Computed values

Crystal, Symmetry, Case, Method, Longest distance from Pu to its first shell of neighbours [Å], Strain normal to the (001) plane [%]
PuCoC2, Amm2, "(001) biaxial strain, ε = +1.5%", PBEsol, 2.978, -1.338